bare (001) surface of C54-TiSi2, Ta atom (in F4Ta; bonded to 4 F, and to 2 Si of the surface) of reacted TaF5 (split into F4Ta (on Si and Ti) and F (on Ti)), coverage 0.64 per nm²; PBEsol ΔSCF on r2SCAN+rVV10 geometries (remark: not checked against measurements; the thin slab distorts; the surface is metastable, as it has a lower form; other products may be lower; less sure for a transition metal in a compound); core-level Ta 4f7/2 binding-energy shift (relative to Ta bonded to 5 F in gaseous TaF5, after adding the adsorbate-free surface's work function) -7.20 eV
α-cristobalite SiO2(101) surface with 4.9 single silanol groups per nm², Ta atom (in C6H20N4Ta; bonded to 4 N, and to O of the surface) of the adsorbed product of the step O-Ta(NMe2)4* + NH3 → O-Ta(NH2)(NMe2)3* + HNMe2 (earlier: Ta(NMe2)5 binds at O-H and loses NMe2 as HNMe2), coverage 0.61 per nm²; r2SCAN ΔSCF on r2SCAN+rVV10 geometries (remark: not checked against measurements; the product may have lower forms; less sure for a transition metal in a compound); core-level Ta 4f7/2 binding-energy shift (relative to Ta bonded to 5 N in gaseous Ta(NMe2)5) 1.30 eV; initial-state part of the Ta 4f7/2 shift (relative to Ta bonded to 5 N in gaseous Ta(NMe2)5) 1.63 eV; final-state (screening) part of the Ta 4f7/2 shift (relative to Ta bonded to 5 N in gaseous Ta(NMe2)5) -0.33 eV